Al₃Cu₂Sm₆Zn [Cmmm] / DFT (PBEsol) / formation energy: -0.22 eV/atom
S₃Se₂TeZr₃ [Cm], -1.5% biaxial strain parallel to (001) / HSE06+D3(BJ) (remark: doubtful) / calculated smallest direct gap: 0.514 eV
gallium antimonate [P2₁/c] / r2SCAN meta-GGA / mean distance from Ga to its 6 nearest neighbours: 1.991 Å
SiSb2Se4 [R-3m], on the lattice of SiSb2Te4 / DFT-LDA (remark: doubtful: the gap is so narrow that the bands may be crossed or inverted) / calculated band gap: 0.05 eV
CaF₆He₂Ti [Fm3̄m] / DFT (PBEsol) / formation energy: -2.92 eV/atom
NbVRu [I4mm] / DFT (PBEsol) (remark: without LO-TO splitting) / highest zone-center phonon frequency: 304 cm-1
Ba₂CrO₆Sb [C2/m], fixed Sr₂CrSbO₆ cell / PBEsol+DMFT / calculated band gap: 1.52 eV
NaPt₂S₃ [R3̄m] / DFT (PBEsol) (remark: doubtful) / static dielectric constant: 13.9
Al₄PtSi [R3̄m] / DFT (PBEsol) / calculated band gap: 0.00 eV
lithium hexahydridoplatinate(IV) [Fm3̄m], +3.6% biaxial strain parallel to (001) / CHGNet 0.3.0 (machine-learned potential) / volume: 8.6 Å³/atom
AgBrI₃Na₃ [Pm3̄m] / SevenNet-0 (machine-learned potential) / volume: 31.0 Å³/atom
lithium aluminum disulfide [P3m1] / r2SCAN meta-GGA / mean electron effective mass: 0.58 m_e